First-principles data

mBEEF gives Rb2NaMgF6 in Fm-3m a volume of 15.5 Å³ per atom.